DFT results

r²SCAN run on aluminium tantalate (Cmmm, no. 65) finished: single-crystal elastic constant C11 = 647 GPa, single-crystal elastic constant C12 = 36.4 GPa, single-crystal elastic constant C13 = 90.5 GPa, single-crystal elastic constant C22 = 360 GPa, single-crystal elastic constant C23 = 195 GPa, single-crystal elastic constant C33 = 552 GPa
HSE06 run on ZnRa2TeO6 (Fm-3m, no. 225) finished: computed energy gap = 2.2 eV
r²SCAN run on SnHf2 (Cmmm, no. 65) finished: density of states at the Fermi level = 0.55 per eV per atom
r2SCAN+rVV10 run on ScCsS2 (R-3m, no. 166) finished: mh* (ab plane) = 0.57 m_e, c-axis hole effective mass = 5.4 m_e